Computed values

At the r2SCAN+rVV10 level, 1T'-tantalum ditelluride (C2/m, no. 12) shows a small-sphere absorption in water over the 400–700 nm range of 14 μm²/μm³ and a small-sphere absorption in water over the 700–1350 nm range of 7.1 μm²/μm³.

According to r2SCAN, monoclinic Ti6CS2 (C2/m, no. 12) has a small-sphere absorption in water over the 400–700 nm range of 15 μm²/μm³ and a small-sphere absorption in water over the 700–1350 nm range of 4.7 μm²/μm³.